First-principles data

formula  symmetry  theory  cell volume per atom [A^3/atom]
Mg2Cd3S5  Cm  PET-OMat-S (machine-learned potential)  24.9
Cd₂HgSSe₂  P3m1, no. 156  DFT (LDA)  26.5